When CsMoH₂Br₈ (P1̄, triclinic) is calculated with r2SCAN+U+rVV10, the energy separation between the spin-up and spin-down valence band maxima is 0.10 eV and the fully spin-polarised energy range at the bottom of the conduction band is 1.40 eV. We ran r2SCAN+U on the lithium cobalt ruthenium fluoride LiCoRuF₆ (P3̄1c, trigonal) and found that its energy separation between the spin-up and spin-down valence band maxima is 0.29 eV and its fully spin-polarised energy range at the bottom of the conduction band is 1.29 eV. We ran r2SCAN+U on vanadium ferrite (C2/m, monoclinic) and found that its energy separation between the spin-up and spin-down valence band maxima is 0.31 eV and its fully spin-polarised energy range at the bottom of the conduction band is 0.98 eV. We ran r2SCAN+U on the yttrium vanadium oxide Y₂VO₅ (P2₁2₁2₁, orthorhombic) and found that its energy separation between the spin-up and spin-down valence band maxima is 1.60 eV and its fully spin-polarised energy range at the bottom of the conduction band is 0.73 eV. When the lithium strontium plutonium chloride Li₂SrPuCl₈ (P1̄, triclinic) is calculated with r2SCAN+U, the energy separation between the spin-up and spin-down valence band maxima is 0.05 eV and the fully spin-polarised energy range at the bottom of the conduction band is 1.05 eV. We ran r2SCAN+rVV10 on C12H14CoN4O6 (P-1) and found that its energy separation between the spin-up and spin-down valence band maxima is 0.17 eV and its fully spin-polarised energy range at the bottom of the conduction band is 0.01 eV. We ran r2SCAN+U on the francium sodium molybdenum fluoride Fr₂NaMoF₆ (Fm3̄m, cubic) and found that its energy separation between the spin-up and spin-down valence band maxima is 2.77 eV and its fully spin-polarised energy range at the bottom of the conduction band is 0.23 eV. We ran r2SCAN+U on the silver cobalt fluoride Ag₅CoF₈ (I4̄, tetragonal) and found that its energy separation between the spin-up and spin-down valence band maxima is 0.05 eV and its fully spin-polarised energy range at the bottom of the conduction band is 0.67 eV. When NaTlPaCl6 (P-31c) is calculated with r2SCAN+rVV10, the energy separation between the spin-up and spin-down valence band maxima is 2.16 eV and the fully spin-polarised energy range at the bottom of the conduction band is 0.35 eV. We ran r2SCAN+U on the strontium iron rhodium oxide Sr₄FeRh₂O₉ (P321, trigonal) and found that its energy separation between the spin-up and spin-down valence band maxima is 0.05 eV and its fully spin-polarised energy range at the bottom of the conduction band is 0.02 eV. When Bi4(BO3)4(O2) (P-1) is calculated with r²SCAN, the energy separation between the spin-up and spin-down valence band maxima is 0.03 eV and the fully spin-polarised energy range at the bottom of the conduction band is 2.93 eV. When C₁₈H₂₄CuN₆O₁₀ (P1̄, triclinic) is calculated with r2SCAN+rVV10, the energy separation between the spin-up and spin-down valence band maxima is 0.47 eV and the fully spin-polarised energy range at the bottom of the conduction band is 1.36 eV. When FrK2Yb(PO4)2 (P-3m1) is calculated with r²SCAN, the energy separation between the spin-up and spin-down valence band maxima is 0.16 eV and the fully spin-polarised energy range at the bottom of the conduction band is 4.59 eV. We ran r2SCAN+rVV10 on C₃₂H₃₆FeN₄ (P1̄, triclinic) and found that its energy separation between the spin-up and spin-down valence band maxima is 0.70 eV and its fully spin-polarised energy range at the bottom of the conduction band is 0.00 eV. We ran r2SCAN+rVV10 on CoC₆O₂N₆H₈ (C2/m, monoclinic) and found that its energy separation between the spin-up and spin-down valence band maxima is 0.95 eV and its fully spin-polarised energy range at the bottom of the conduction band is 2.40 eV. We ran r²SCAN on the sodium yttrium plutonium sulfide Na₃YPu₂S₆ (C2/m, monoclinic) and found that its energy separation between the spin-up and spin-down valence band maxima is 1.74 eV and its fully spin-polarised energy range at the bottom of the conduction band is 0.89 eV. We ran r²SCAN on Cs2Rb3OsO6 (C2/m) and found that its energy separation between the spin-up and spin-down valence band maxima is 1.46 eV and its fully spin-polarised energy range at the bottom of the conduction band is 0.22 eV. We ran r2SCAN+U on the yttrium vanadium fluoride YVF₇ (P2₁/c, monoclinic) and found that its energy separation between the spin-up and spin-down valence band maxima is 2.26 eV and its fully spin-polarised energy range at the bottom of the conduction band is 0.76 eV. We ran r2SCAN+rVV10 on C₂₈H₂₂Cl₂CuN₆O₂S₂ (P1̄, triclinic) and found that its energy separation between the spin-up and spin-down valence band maxima is 0.53 eV and its fully spin-polarised energy range at the bottom of the conduction band is 0.99 eV. When the rubidium barium uranium oxide Rb₃Ba₂UO₆ (C2/m, monoclinic) is calculated with r2SCAN+U, the energy separation between the spin-up and spin-down valence band maxima is 1.34 eV and the fully spin-polarised energy range at the bottom of the conduction band is 0.01 eV. When the cesium silver cerium bromide Cs₂AgCeBr₆ (Fm3̄m, cubic) is calculated with r2SCAN+U, the energy separation between the spin-up and spin-down valence band maxima is 0.73 eV and the fully spin-polarised energy range at the bottom of the conduction band is 0.89 eV. When MgCr₃(SO₄)₆ (R3, rhombohedral) is calculated with r2SCAN+U, the energy separation between the spin-up and spin-down valence band maxima is 0.59 eV and the fully spin-polarised energy range at the bottom of the conduction band is 2.48 eV. When the manganese titanium sulfide MnTi₂S₆ (P3̄m1, trigonal) is calculated with r2SCAN+rVV10, the energy separation between the spin-up and spin-down valence band maxima is 0.01 eV and the fully spin-polarised energy range at the bottom of the conduction band is 0.00 eV. When Cs2SrPu3O12 (P-1) is calculated with r2SCAN+U, the energy separation between the spin-up and spin-down valence band maxima is 0.29 eV and the fully spin-polarised energy range at the bottom of the conduction band is 0.04 eV.